First-principles data

According to GGA-PBEsol, orthorhombic barium metaplumbate (initial structure: Imma) has a formation energy of -1.80 eV per atom.